Simulation summary

When tetragonal ZnTiGa₂ (P4/mmm) (using the MgTiGa₂ cell parameters) is calculated with PBEsol, the elastic constant C13 is 41.15 GPa, the elastic constant C33 is 165.9 GPa, the elastic constant C44 is 46.61 GPa, the Poisson's ratio (Hill average) is 0.220, the longitudinal speed of sound in a polycrystal is 4.704 km/s and the transverse speed of sound in a polycrystal is 2.820 km/s.
When Mg2In2S3Te2 (P-3m1) is calculated with BEEF-vdW, the elastic constant C13 is 4.90 GPa, the elastic constant C33 is 22.69 GPa, the elastic constant C44 is 4.31 GPa and the Poisson's ratio (Hill average) is 0.297.
When trigonal NiS₂ (nickel disulfide) (P3̄m1) is calculated with BEEF-vdW, the elastic constant C13 is 23.28 GPa, the elastic constant C33 is 25.07 GPa, the elastic constant C44 is 10.26 GPa and the Poisson's ratio (Hill average) is 0.273.
When trigonal Lu₂O (P3̄m1) is calculated with PBEsol, the elastic constant C13 is 67.89 GPa, the elastic constant C33 is 164.8 GPa, the elastic constant C44 is 46.16 GPa, the Poisson's ratio (Hill average) is 0.273, the longitudinal speed of sound in a polycrystal is 3.875 km/s and the transverse speed of sound in a polycrystal is 2.165 km/s.
When tetragonal Ti₂FeCo₉ (P4/mmm) is calculated with PBEsol, the elastic constant C13 is 80.36 GPa, the elastic constant C33 is 206.9 GPa, the elastic constant C44 is 139.7 GPa, the largest spin moment on one atom is 2.421 μB, the Poisson's ratio (Hill average) is 0.169 and the longitudinal speed of sound in a polycrystal is 5.433 km/s.
When hexagonal RbAlAsH (P6₃mc) is calculated with PBEsol, the elastic constant C13 is 16.69 GPa, the elastic constant C33 is 51.11 GPa, the elastic constant C44 is 22.46 GPa, the Poisson's ratio (Hill average) is 0.234, the longitudinal speed of sound in a polycrystal is 4.424 km/s and the transverse speed of sound in a polycrystal is 2.607 km/s.
We ran r2SCAN on rhombohedral Cu₂Cr₃NbS₈ (R3̄m) and found that its elastic constant C13 is 65.85 GPa, its elastic constant C33 is 146.3 GPa, its elastic constant C44 is 41.52 GPa, its largest spin moment on one atom is 2.865 μB, its Poisson's ratio (Hill average) is 0.310 and its longitudinal speed of sound in a polycrystal is 5.993 km/s.
We ran rVV10 on tetragonal Mn₅Ga₂Al (I4/mmm) (remark: not the ground state) and found that its elastic constant C13 is 136.3 GPa, its elastic constant C33 is 175.3 GPa, its elastic constant C44 is 118.1 GPa, its largest spin moment on one atom is 2.212 μB, its magnetocrystalline anisotropy (positive for an easy axis) is 0.173 meV/atom and its magnetocrystalline anisotropy per volume (positive for an easy axis) is 2.161 MJ/m³.
When tetragonal Mo₂RhNi (P4/mmm) is calculated with PBEsol, the elastic constant C13 is 204.9 GPa, the elastic constant C33 is 409.8 GPa, the elastic constant C44 is 178.0 GPa, the Poisson's ratio (Hill average) is 0.291, the longitudinal speed of sound in a polycrystal is 6.490 km/s and the transverse speed of sound in a polycrystal is 3.521 km/s.
When rhombohedral PtN₂O₂ (R3̄m) is calculated with rev-vdW-DF2, the elastic constant C13 is 10.62 GPa, the elastic constant C33 is 24.04 GPa, the elastic constant C44 is 1.83 GPa, the median energy of the optical transitions is 4.644 eV and the Poisson's ratio (Hill average) is 0.288.
When NiAgIr6 (P4/mmm) (on the lattice of PtAgIr6) is calculated with r2SCAN, the elastic constant C13 is 194.9 GPa, the elastic constant C33 is 381.0 GPa, the elastic constant C44 is 133.5 GPa, the largest spin moment on one atom is 1.068 μB, the Poisson's ratio (Hill average) is 0.302 and the longitudinal speed of sound in a polycrystal is 4.680 km/s.
We ran r2SCAN on trigonal AgScS₂ (P3m1) and found that its elastic constant C13 is 55.53 GPa, its elastic constant C33 is 124.0 GPa, its elastic constant C44 is 10.36 GPa, its Poisson's ratio (Hill average) is 0.373, its longitudinal speed of sound in a polycrystal is 4.856 km/s and its transverse speed of sound in a polycrystal is 2.188 km/s.
When Ni2Co4Al3 (P-3m1) is calculated with PBEsol, the elastic constant C13 is 86.13 GPa, the elastic constant C33 is 399.0 GPa, the elastic constant C44 is 46.63 GPa, the largest spin moment on one atom is 1.001 μB, the Poisson's ratio (Hill average) is 0.377 and the longitudinal speed of sound in a polycrystal is 5.940 km/s.
We ran r2SCAN on tetragonal LaRuCrSi₂ (I4̄m2) and found that its elastic constant C13 is 75.39 GPa, its elastic constant C33 is 152.7 GPa, its elastic constant C44 is 83.47 GPa, its largest spin moment on one atom is 2.808 μB, its Poisson's ratio (Hill average) is 0.245 and its longitudinal speed of sound in a polycrystal is 5.691 km/s.
When rhombohedral InGa₂Al₃P₆ (R3) is calculated with r2SCAN, the elastic constant C13 is 39.51 GPa, the elastic constant C33 is 181.6 GPa, the elastic constant C44 is 40.43 GPa, the Poisson's ratio (Hill average) is 0.259, the Vickers hardness (empirical estimate) is 7.457 GPa and the longitudinal speed of sound in a polycrystal is 6.674 km/s.
When rhombohedral Cd₃MgS₂Te₂ (R3m) is calculated with r2SCAN, the elastic constant C13 is 32.42 GPa, the elastic constant C33 is 80.12 GPa, the elastic constant C44 is 12.78 GPa, the Poisson's ratio (Hill average) is 0.353, the longitudinal speed of sound in a polycrystal is 3.760 km/s and the transverse speed of sound in a polycrystal is 1.793 km/s.
When rhombohedral NaRhS₂ (R3m) is calculated with BEEF-vdW, the elastic constant C13 is 40.29 GPa, the elastic constant C33 is 92.94 GPa, the elastic constant C44 is 16.23 GPa, the Poisson's ratio (Hill average) is 0.317, the longitudinal speed of sound in a polycrystal is 5.002 km/s and the transverse speed of sound in a polycrystal is 2.589 km/s.
When trigonal NaTiS₂ (sodium titanium disulfide) (P3̄m1) is calculated with PBEsol, the elastic constant C13 is 36.75 GPa, the elastic constant C33 is 125.1 GPa, the elastic constant C44 is 37.22 GPa, the Poisson's ratio (Hill average) is 0.240, the longitudinal speed of sound in a polycrystal is 6.227 km/s and the transverse speed of sound in a polycrystal is 3.640 km/s.
We ran PBEsol on Zr3Pt2NiSi3 (P3m1) (on the lattice of Ti3Pt2NiSi3) and found that its elastic constant C13 is 206.3 GPa, its elastic constant C33 is 399.9 GPa, its elastic constant C44 is 89.88 GPa, its Poisson's ratio (Hill average) is 0.351, its longitudinal speed of sound in a polycrystal is 6.400 km/s and its transverse speed of sound in a polycrystal is 3.064 km/s.
When tetragonal RbMgAs (P4/nmm) is calculated with PBEsol+D3(BJ), the elastic constant C13 is 19.50 GPa, the elastic constant C33 is 50.94 GPa, the elastic constant C44 is 9.30 GPa, the Poisson's ratio (Hill average) is 0.272, the longitudinal speed of sound in a polycrystal is 3.852 km/s and the transverse speed of sound in a polycrystal is 2.155 km/s.
When tetragonal La₂CdZnP₂O₂ (P4̄m2) is calculated with PBEsol, the elastic constant C13 is 46.91 GPa, the elastic constant C33 is 99.34 GPa, the elastic constant C44 is 29.20 GPa, the Poisson's ratio (Hill average) is 0.280, the longitudinal speed of sound in a polycrystal is 4.593 km/s and the transverse speed of sound in a polycrystal is 2.539 km/s.
When tetragonal V₂CrMo (P4/mmm) is calculated with r2SCAN, the elastic constant C13 is 155.6 GPa, the elastic constant C33 is 388.4 GPa, the elastic constant C44 is 32.20 GPa, the Poisson's ratio (Hill average) is 0.388, the longitudinal speed of sound in a polycrystal is 6.279 km/s and the transverse speed of sound in a polycrystal is 2.688 km/s.
When tetragonal CaNiO (P4₂/mmc) (using the CaNiN cell parameters) is calculated with r2SCAN (remark: doubtful: a control may not isolate what it is meant to, or may not be quite as described), the elastic constant C13 is 40.91 GPa.
We ran PBEsol on tetragonal Hf₂Mn (I4/mmm) and found that its elastic constant C13 is 88.67 GPa, its elastic constant C33 is 212.2 GPa, its elastic constant C44 is 13.13 GPa, its Poisson's ratio (Hill average) is 0.392, its longitudinal speed of sound in a polycrystal is 3.677 km/s and its transverse speed of sound in a polycrystal is 1.548 km/s.